Calculated properties

[r²SCAN] SrIn6Sn (Cmmm), 119Sn Mössbauer effect: isomer shift against CaSnO3 or SnO2 (Sn) = 2.43 mm/s, quadrupole splitting (Sn) = 0.94 mm/s, field gradient Vzz (Sn) = -10.9 ×10²¹ V/m², field gradient's asymmetry (Sn) = 0.48
[r²SCAN] TbAgSn (P63mc), 119Sn Mössbauer effect: isomer shift against CaSnO3 or SnO2 (Sn) = 1.70 mm/s, quadrupole splitting (Sn) = -0.50 mm/s, field gradient Vzz (Sn) = 6.08 ×10²¹ V/m², field gradient's asymmetry (Sn) = 0.00
[r²SCAN] FePt6Sn (P4/mmm), 119Sn Mössbauer spectrum: isomer shift against CaSnO3 or SnO2 (Sn) = 1.42 mm/s, quadrupole splitting (Sn) = -0.20 mm/s, field gradient Vzz (Sn) = 2.43 ×10²¹ V/m², field gradient's asymmetry (Sn) = 0.09
[r²SCAN] Ni5Pt6Sn (Immm), 119Sn Mössbauer effect: isomer shift against CaSnO3 or SnO2 (Sn) = 1.23 mm/s, quadrupole splitting (Sn) = -0.32 mm/s, field gradient Vzz (Sn) = 3.52 ×10²¹ V/m², field gradient's asymmetry (Sn) = 0.80
[r2SCAN+rVV10] Rb3SnCl6 (P21/c), 119Sn Mössbauer spectrum: isomer shift against CaSnO3 or SnO2 (Sn) = 2.72 mm/s, quadrupole splitting (Sn) = -0.12 mm/s, field gradient Vzz (Sn) = 1.36 ×10²¹ V/m², field gradient's asymmetry (Sn) = 0.66
[r²SCAN] LiTmNiSn (F-43m), 119Sn Mössbauer spectrum: isomer shift against CaSnO3 or SnO2 (Sn) = 1.45 mm/s, quadrupole splitting (Sn) = 0.00 mm/s
[r²SCAN] LiNpSn2Br8 (P2/m), 119Sn Mössbauer effect: isomer shift against CaSnO3 or SnO2 (Sn) = 4.18 mm/s, quadrupole splitting (Sn) = -0.42 mm/s, field gradient Vzz (Sn) = 4.46 ×10²¹ V/m², field gradient's asymmetry (Sn) = 0.91
[r2SCAN+rVV10] Pb2SnCl8 (C2/m), 119Sn Mössbauer effect: isomer shift against CaSnO3 or SnO2 (Sn) = 0.75 mm/s, quadrupole splitting (Sn) = 0.96 mm/s, field gradient Vzz (Sn) = -11.5 ×10²¹ V/m², field gradient's asymmetry (Sn) = 0.16